transition-state theory on r2SCAN+rVV10 (no better than guessing on published processes) run on bare Mo(110) vs. amorphous Si3N4 (4.3 nm⁻² NH2, 4.3 nm⁻² NH), initial uptake of MoOF4 with no inhibitor, p_precursor = 10 Pa (remark: this method missed its lab check on sticking probabilities; first steps on ideal surfaces, not a film's selectivity; one patch of a glass that a learned potential made; the slab has a lower form; this approach missed its lab check on selectivity; uptake on Mo(110) may be too high) finished: log10 of the relative uptake rate on Mo(110) versus Si3N4 at 250 °C = 0.0, log10 of the relative uptake rate on Mo(110) versus Si3N4 at 400 °C = 0.0, log10 of the relative uptake rate on Mo(110) versus Si3N4 at 550 °C = 0.1